Simulation summary

[r²SCAN with HSE06 band edges] GaAl2N3 [Cm], N on Al's site, site 2a at 0.67 0 0.33 (remark: further charges may be stable): emission FWHM at 300 K for electron capture in charge state +1 = 0.58 eV
[r²SCAN with HSE06 band edges] RhPSe [P2_13], vacant Se site (Va_{Se}) (remark: further charges may be stable): emission FWHM at 300 K for electron capture in charge state +1 = 0.26 eV
[DD-RSH-CAM] ordered Sn0.75Ge0.25O2 [Immm], Al incorporated on the Ge sublattice (Al_{Ge}) (remark: further charges may be stable): emission FWHM at 300 K for electron capture in charge state 0 = 0.75 eV
[DD-RSH-CAM] yttrium aluminum garnet (Y3Al5O12), Ti incorporated on the Y sublattice (Ti_{Y}): emission FWHM at 300 K for electron capture in charge state +1 = 0.77 eV
[r²SCAN+rVV10 with HSE06 band edges] ordered Cd0.5Zn0.5Se [P-4m2], Ni incorporated on the Zn sublattice (Ni_{Zn}): emission FWHM at 300 K for electron capture in charge state +1 = 0.27 eV
[r²SCAN with HSE06 band edges] PdTiO4 [I4_1md], vacant O site (Va_{O}), site 8b, x/a = 0, y/b = 0.3, z/c = 0.5 (remark: further charges may be stable): emission FWHM at 300 K for hole capture in charge state 0 = 0.40 eV
[r²SCAN with HSE06 band edges] Tm4O4(BO3)Cl [P2_1/c], Zr incorporated on the Tm sublattice (Zr_{Tm}), Wyck. 4e, frac. coords [0.07, 0.62, 0.41]: emission FWHM at 300 K for hole capture in charge state 0 = 0.69 eV
[r²SCAN+rVV10 with HSE06 band edges] AcBi3S6 [P2_1/m], S-on-Bi antisite defect (S_{Bi}), Wyck. 2e, frac. coords [0.34, 0.25, 0.9] (remark: further charges may be stable): emission FWHM at 300 K for hole capture in charge state -1 = 0.35 eV
[r²SCAN with HSE06 band edges] rhombohedral LaAlO3 [R-3c], vacant O site (Va_{O}) (remark: further charges may be stable): emission FWHM at 300 K for hole capture in charge state +1 = 0.68 eV
[r²SCAN with HSE06 band edges] KGeO(PO4) [Pna21], As on Ge's site, site 4a at 0.25 0.75 0.81 (remark: further charges may be stable): emission FWHM at 300 K for hole capture in charge state -1 = 0.80 eV
[r²SCAN with HSE06 band edges] CaF2 [Fm-3m], H interstitial defect (H_{i}): emission FWHM at 300 K for hole capture in charge state -1 = 0.87 eV
[r²SCAN with HSE06 band edges] ordered LiTa0.25Nb0.75O3 [R3], F incorporated on the O sublattice (F_{O}), site 9b, x/a = 0.01, y/b = 0.38, z/c = 0.47 (remark: further charges may be stable): emission FWHM at 300 K for hole capture in charge state 0 = 0.67 eV